Calculated properties

We ran VASP (PBE, initial state) on the HO–Si–Si–Cl dimer under +1% strain and found that its ΔEB(Si 2p) of the left atom is 0.48 eV.